We ran r²SCAN on Ti4PaS8 in R-3m and found that its distance between the nearest titanium and sulfur atoms is 2.43 Å and its distance between the nearest protactinium and sulfur atoms is 2.64 Å.

When Ga6Zn6Y in Immm is calculated with r²SCAN, the Ga–Ga nearest-neighbor distance is 2.54 Å, the distance between the nearest zinc and gallium atoms is 2.60 Å, the Zn–Zn nearest-neighbor distance is 2.63 Å and the distance between the nearest yttrium and gallium atoms is 3.07 Å.

When GaNa2As2 in C2/m is calculated with r²SCAN, the distance between the nearest gallium and arsenic atoms is 2.52 Å and the distance between the nearest sodium and arsenic atoms is 2.84 Å.

We ran r²SCAN on RuW2V3 in P4/mmm and found that its distance between the nearest vanadium and ruthenium atoms is 2.62 Å and its distance between the nearest vanadium and tungsten atoms is 2.64 Å.

We ran r²SCAN on YbNaAsS4 in Ama2 and found that its distance between the nearest arsenic and sulfur atoms is 2.19 Å, its distance between the nearest sodium and sulfur atoms is 2.75 Å and its distance between the nearest ytterbium and sulfur atoms is 2.81 Å.

When Ni2ZrB2 in Cmc21 is calculated with r²SCAN, the B–B nearest-neighbor distance is 1.78 Å, the distance between the nearest nickel and boron atoms is 2.06 Å and the distance between the nearest zirconium and boron atoms is 2.57 Å.

When PtCd2Li3O6 in C2/m is calculated with r²SCAN, the distance between the nearest lithium and oxygen atoms is 2.00 Å, the distance between the nearest platinum and oxygen atoms is 2.00 Å and the distance between the nearest cadmium and oxygen atoms is 2.30 Å.

We ran r²SCAN+rVV10 on C8H4FN3O3 in P-1 and found that its distance between the nearest hydrogen and nitrogen atoms is 1.03 Å, its distance between the nearest carbon and hydrogen atoms is 1.08 Å, its distance between the nearest carbon and oxygen atoms is 1.23 Å, its distance between the nearest oxygen and nitrogen atoms is 1.23 Å, its distance between the nearest carbon and nitrogen atoms is 1.30 Å and its distance between the nearest carbon and fluorine atoms is 1.33 Å.